- amorphous Ga-Zn oxide (Ga:Zn = 1:5), Zn atom (bonded to 4 O; 2.55 Å from the defect) at interstitial H (charge -1; as a hydroxyl; nearest metals Zn at 2.4 Å, Zn at 2.5 Å, Zn at 2.5 Å, Zn at 2.6 Å and Ga at 2.8 Å): r2SCAN meta-GGA (remark: such values missed their lab check; a learned potential made the glass; metals trap two of the electrons, and in HSE06 such forms are almost never as stable as charge +1; includes a lasting rearrangement of the glass) C_Q(⁶⁷Zn) 29.6 MHz, electric field gradient asymmetry parameter 0.52
- non-crystalline Ga-Zn oxide of metal composition Ga:Zn = 1:2, Zn atom (with a share of the trapped electrons; neighbours O at 2.03, 2.16 and 2.42 Å; nearest metal Zn at 2.44 Å; 2.08 Å from the defect) at an O vacancy holding one H (charge -1; as H on metal; the missing O was bonded to 1 Ga and 3 Zn; nearest metals Ga at 1.8 Å, Zn at 2.1 Å, Zn at 2.2 Å, Zn at 2.8 Å and Zn at 3.2 Å): r2SCAN meta-GGA (remark: such values missed their lab check; a learned potential made the glass; metals trap two of the electrons, and in HSE06 such forms are almost never as stable as charge +1; the sign means little, as η is near 1) C_Q(⁶⁷Zn) 34.1 MHz, electric field gradient asymmetry parameter 0.97
- non-crystalline In-Zn oxide of metal composition In:Zn = 1:2, Zn atom (bonded to 5 O; to 4 O without the defect; 3.86 Å from the defect) at an O vacancy (charge 0; the missing O was bonded to 2 In and 2 Zn; nearest metals Zn at 1.5 Å, Zn at 1.6 Å, In at 2.3 Å, In at 2.6 Å and Zn at 2.9 Å): r2SCAN meta-GGA (remark: such values missed their lab check; a learned potential made the glass) C_Q(⁶⁷Zn) -12.3 MHz, electric field gradient asymmetry parameter 0.62
- amorphous oxide with a metal composition of In:Ga:Zn = 1:3:6, Zn atom (neighbours O at 1.90, 1.92, 2.00 and 2.13 Å; nearest metal Zn at 2.78 Å; 2.34 Å from the defect) at an O vacancy (charge +2; the missing O was bonded to 1 Ga and 2 Zn; nearest metals Zn at 2.3 Å, Zn at 2.4 Å, Ga at 2.5 Å, Zn at 2.9 Å and Ga at 3.0 Å): r2SCAN meta-GGA (remark: such values missed their lab check; a learned potential made the glass; the sign means little, as η is near 1) C_Q(⁶⁷Zn) -28.3 MHz, electric field gradient asymmetry parameter 0.99
- non-crystalline In-Zn oxide of metal composition In:Zn = 1:5, Zn atom (bonded to 4 O; 3.71 Å from the defect) at an O vacancy with one H 2.3 Å away (charge -1; as H on metal; the missing O was bonded to 1 In and 4 Zn; the metals nearest to the vacant site are Zn at 1.5 Å, Zn at 1.7 Å, Zn at 2.0 Å, Zn at 2.4 Å and In at 2.4 Å): HSE06 on r2SCAN geometries (remark: such values missed their lab check; a learned potential made the glass; it may ionize in a larger cell; metals trap two of the electrons, and in HSE06 such forms are almost never as stable as charge +1) C_Q(⁶⁷Zn) -28.8 MHz